First-principles data

crystal  case  method  remark  result
amorphous InGaZnO_x (In/Ga/Zn molar ratio 5/1/6)  In atom (bonded to 5 O at 2.09 to 2.36 Å), defect-free, quenched sample 3  r²SCAN  such values missed their lab check, which had only other elements; a learned potential made the glass  ¹¹⁵In quadrupolar coupling constant C_Q 216 MHz; asymmetry parameter η of the electric field gradient tensor 0.33
InGaZnO4 (amorphous)  In atom (bonded to 5 O; 3.38 Å from the defect) at an O vacancy holding one H (charge -1; as H on metal; the missing O was bonded to 2 In and 1 Ga; nearest metals Ga at 2.1 Å, Ga at 2.3 Å, In at 2.6 Å, In at 2.8 Å and In at 3.5 Å)  HSE06 on r2SCAN geometries  such values missed their lab check, which had only other elements; a learned potential made the glass; it may ionize in a larger cell; metals trap two of the electrons, and in HSE06 such forms are almost never as stable as charge +1  ¹¹⁵In quadrupolar coupling constant C_Q -251 MHz
amorphous In-Ga oxide (In:Ga = 1:2)  In atom (neighbours O at 2.13, 2.13, 2.20, 2.23 and 2.34 Å; H at 1.84 Å; nearest metal Ga at 3.03 Å; 1.84 Å from the defect) at interstitial H (charge -1; as H on metal; nearest metals In at 1.8 Å, Ga at 2.1 Å, Ga at 3.1 Å, Ga at 3.4 Å and Ga at 3.7 Å)  r²SCAN  such values missed their lab check, which had only other elements; a learned potential made the glass; usually not the lowest form at this charge; the sign means little, as η is near 1  ¹¹⁵In quadrupolar coupling constant C_Q 255 MHz; asymmetry parameter η of the electric field gradient tensor 0.90
amorphous InGaZnO_x (In/Ga/Zn molar ratio 10/1/1)  In atom (bonded to 5 O at 2.02 to 2.26 Å), defect-free, quenched sample 4  HSE06 on r2SCAN geometries  such values missed their lab check, which had only other elements; a learned potential made the glass  ¹¹⁵In quadrupolar coupling constant C_Q -390 MHz